{"formula": "fluorite-type NiSi2(111) slab", "case": "15.6 Å film", "xc": "LDA", "remark": "doubtful: it includes the strain energy of another functional's geometry", "surface energy [J/m2]": 1.3}